Simulation summary

4H-carborundum (#186), relaxed from P63mc | GFN1-xTB (tight binding) | total energy with respect to the R3m structure: -651.5 meV per atom